Compound  Space group  Case  Method  Density of electronic states g(E) within roughly 0.4 eV on either side of the Fermi level [states/eV per atom]
Zr4Co7Ge6  Im-3m  Fe substituting for Co (6-fold site), 1 in 14  HSE06  0.386
Mg₄Au₂Sn  No. 166  -  AM05  0.333
MgY₃Zn₄  No. 166  neutral Y antisite on the Mg site, 32-atom cell  PBEsol  0.706
Pt₅Sn₂  No. 123  substitutional Pd on the Pt site (12-fold site), 1 in 20  HSE06  0.182